{"formula": "CoSi", "sg": "P213, no. 198", "case": "randomly placed interstitial C atoms, concentration of 12.0 per 100 lattice sites, magnetic moments initialized parallel, no lattice vibrations, isotropic average", "xc": "PBEsol + Kubo-Greenwood", "remark": "not checked against measurements; unreliable and perhaps mostly an artifact, as the method gives even the perfect crystal a sizable resistivity; the host has few or slow carriers, so it may be off severalfold; the interstitials may not be on their most stable site; another site could change it twofold or more; the lattice partly rebuilt itself on relaxing; a cell changed shape, which a film might not allow; not fully relaxed", "ρ_0↑ (↑ = spin parallel to the starting moments) [μΩ cm]": 630, "ρ_0↓ (↓ = spin antiparallel to the starting moments) [μΩ cm]": 630}
{"formula": "Al3Ru2", "sg": "I4/mmm, no. 139", "case": "antisite disorder, order parameter η = 0.75 (η = 1 ordered, η = 0 random), parallel initial spins, ions fixed at their sites, isotropic average over directions", "xc": "LDA + Kubo-Greenwood on PBEsol geometries", "remark": "not checked against measurements; the true value may be far higher, owing to localization; relaxed without spin", "ρ_0↑ (↑ = spin parallel to the starting moments) [μΩ cm]": 580, "ρ_0↓ (↓ = spin antiparallel to the starting moments) [μΩ cm]": 570}